| Compound | Space group | Theory | Remark | Highest phonon wavenumber at q = 0 (without LO–TO splitting) [cm-1] |
|---|---|---|---|---|
| CdCoO$_2$ | R-3m, rhombohedral | GGA-PBEsol | without LO-TO splitting | 417 |